Calculated properties

1. one Ru atom on free-standing pristine monolayer InSe: RPBE on r2SCAN+rVV10 geometries (remark: not checked against measurements; may not be converged) permeation barrier across the sheet, referenced to the lowest-energy site 2.69 eV
2. beta-Si3N4 [P6_3/m], Y(Si), charge +1, spin 1, about Cs symmetry, nucleus: Y with 7 N at 2.20 to 2.91 Å, part of the defect, 4.05 Å from the atom with the most spin: PBEsol on HSE06 geometries (remark: the isotropic part lacks core polarization) ⁸⁹Y isotropic hyperfine coupling constant 0.42 MHz, anisotropic ⁸⁹Y hyperfine parameter b (A∥ = a + 2b) -0.09 MHz
3. the aqueous cleavage of the Si-O bond of Si(OH)-O at a bridgehead of the cage Si(OSiH2O)3SiH (a cluster model of SiO2) by OH⁻, 3 further explicit waters, etchant at 1 mol/L, associative path: ωB97M-V/SMD//B3LYP-D4 (remark: this method missed its lab check) gas-phase electronic energy component of the Gibbs free energy of activation at 25 °C 57.6 kJ mol⁻¹, continuum solvation contribution to the Gibbs energy of activation at 25 °C 10.3 kJ mol⁻¹, ZPE part of the Gibbs barrier (25 °C) -8.8 kJ mol⁻¹, thermal enthalpy term in the activation free energy at 25 °C -4.2 kJ mol⁻¹, −TΔS‡ at 25 °C 8.4 kJ mol⁻¹
4. alpha-Ge, Sn interstitial migration, path: the lowest for long-range travel, charge +2: DFT (r2SCAN) (remark: a rival form or path lies close; this method missed its lab check) migration volume (positive if pressure raises the barrier) 0.2 Å^3, strain derivative of the migration barrier for biaxial strain in the (001) plane (tensile positive) -1 meV/%, lowest (signed) strain coefficient of the migration energy among orientations, under uniaxial tension along [110] -23 meV/%, largest (most positive) strain coefficient of the migration energy among orientations, under uniaxial tension along [110] 22 meV/%
5. hydroxylated hexagonal La2O3(0001) surface with 10.0 OH/nm², reaction O-H* + Hf(NEtMe)4 → O-Hf(NEtMe)3* + HNEtMe (first ligand exchange), 1.20 nm² cell: r2SCAN+rVV10 (remark: crowded by its periodic images) change in activation energy on including ZPE, with the adsorbed state as the initial state -0.10 eV, zero-point correction to E_TS, with the separated reactants as the zero of energy -0.07 eV
6. reaction of H2O with Si(OH)(OSiH3)(NHSiH3)2 in water to give SiH3(NH2) and Si(OH)2(OSiH3)(NHSiH3), undissociated molecules at 1 mol/L in pure water, no explicit solvent: PBE0-D3(BJ)/SMD//B3LYP-D4 (remark: checked against only a few measurements) change in Gibbs energy on reaction at 25 °C -32.2 kJ mol⁻¹
7. reaction C6H6* → cyclo[CCHCHCHCHCH]* + H* on Si-terminated C54-TiSi2(111) precovered with 18.4 Si per nm², 1.36 nm² cell: harmonic transition-state theory on r2SCAN+rVV10//rev-vdW-DF2 (remark: the same calculation in rev-vdW-DF2 missed its lab check on clean surfaces' barriers; the surface itself rearranges; the layer rearranges into a lower form than its reference; an adsorbed state may be short-lived; the layer is metastable; only an estimate, as no saddle converged) log₁₀ of the forward rate constant k_f (s⁻¹) at 200 °C 8.3, log₁₀ of the forward rate constant k_f (s⁻¹) at 300 °C 9.4, log₁₀ of the forward rate constant k_f (s⁻¹) at 400 °C 10.1, log10 of the backward rate constant in site⁻¹ s⁻¹ at 300 °C and unit coverages -3.0
8. diamond cubic Si [Fd-3m], interstitial Zr, charge 0, spin 1, about C3v symmetry, nucleus: Si with 4 Si at 2.35 to 2.36 Å, 5.96 Å from the atom with the most spin, mean of 6 alike: hybrid DFT (HSE06) (remark: the ground state is unsure; not fully relaxed; the isotropic part lacks core polarization) smallest-magnitude principal value of the ²⁹Si hyperfine tensor -5.51 MHz, intermediate-magnitude principal value of the ²⁹Si hyperfine tensor -5.60 MHz, largest-magnitude principal component of A(²⁹Si) -6.64 MHz
9. bare TiN(100), reaction Mo(PhEt)2 → Mo(PhEt)* + PhEt* (Mo(PhEt)2 = bis(ethylbenzene)molybdenum), 1.16 nm² cell: RPBE//r2SCAN+rVV10 (remark: not checked against measurements; a structure isn't fully relaxed) reaction energy before product desorption, relative to the separated reactants 0.40 eV
10. the reaction O3* → O2* + O* on Rh(111) precovered with 4.0 Cl per nm², 1.01 nm² cell: r2SCAN+rVV10//rev-vdW-DF2 (remark: the same calculation in rev-vdW-DF2 missed its lab check on clean surfaces' barriers; a stray imaginary mode, so a lower structure may lie near; no saddle was found on the path; the slab's lower magnetic state isn't used) maximum of the proposed path's energy profile (separately adsorbed products set to zero) 2.48 eV, highest energy on the proposed pathway, relative to the vapour-phase reactant -2.75 eV
11. single cobalt atom on the (111) face of aluminum: transition-state theory on RPBE with r2SCAN+rVV10's prefactor (remark: the same calculation in r2SCAN+rVV10 missed its lab check on barriers; functionals disagree on its spin) hopping rate per path in the easiest direction at 25 °C 6.7e+09 s⁻¹, hopping rate per path in the easiest direction at 100 °C 2.4e+10 s⁻¹, hopping rate per path in the easiest direction at 250 °C 1e+11 s⁻¹
12. addition reaction MoO2F2 + HCl → MoO(OH)ClF2 in the gas phase: transition-state theory with Eckart tunneling on ωB97M-V//ωB97X-D3(BJ) (remark: not checked against measurements; part of the path wasn't followed, so the barrier may be higher; may be far slower at low pressure) common logarithm of the limiting high-pressure reaction probability per collision at 100 °C -11.7, common logarithm of the limiting high-pressure reaction probability per collision at 200 °C -10.1, common logarithm of the limiting high-pressure reaction probability per collision at 300 °C -9.1, common logarithm of the limiting high-pressure reaction probability per collision at 400 °C -8.3
13. CaF2 [Fm-3m], H(i)-O(F) pair, in its lowest form at each charge: hybrid DFT (HSE06) (remark: not checked against measurements) hydrostatic strain-induced shift in formation energy for charge state q = 0 at ΔV/V = -1.5% 34 meV, hydrostatic strain-induced shift in formation energy for charge state q = 0 at ΔV/V = +1.5% -33 meV, change in defect formation energy at -2% biaxial strain in the (001) plane, most favorable orientation, charge state 0 64 meV, change in defect formation energy at +2% biaxial strain in the (001) plane, most favorable orientation, charge state 0 -71 meV, E_form(ε = -1%) − E_form(ε = 0), uniaxial σ ∥ [110], q = 0, lowest-energy orientation -4 meV, E_form(ε = +1%) − E_form(ε = 0), uniaxial σ ∥ [110], q = 0, lowest-energy orientation -21 meV
14. W-segregated Ru(0001)/wz-AlN(000-1) coincidence interface, N-terminated, one solute atom per 0.76 nm², matched at 4:3 surface cells, rotated by 30°, AlN strained by 0.5% and 0.5%: DFT (PBEsol) (remark: not checked against measurements; an idealized interface, with no sites tried inside the AlN) segregation energy at the preferred site with respect to the substitutional position in bulk Ru (negative = exothermic) -0.57 eV
15. gas-phase reaction TiMe2 → TiMe + Me: CCSD(T)//PBE0-D3(BJ) (remark: a large T1 diagnostic) reaction enthalpy for bond cleavage at 298 K 272.6 kJ mol⁻¹
16. bond scission of adsorbed Mo(CO)4 that gives Mo(CO)3* and CO* on Si-terminated MoSi2(112) with the tetragonal crystal structure: harmonic transition-state theory on r2SCAN+rVV10//rev-vdW-DF2 (remark: the same calculation in rev-vdW-DF2 missed its lab check on barriers) log₁₀ of the forward rate constant k_f (s⁻¹) at 200 °C 2.2, log₁₀ of the forward rate constant k_f (s⁻¹) at 300 °C 4.2, log₁₀ of the forward rate constant k_f (s⁻¹) at 400 °C 5.6, log10 of the backward rate constant in site⁻¹ s⁻¹ at 300 °C and unit coverages 1.7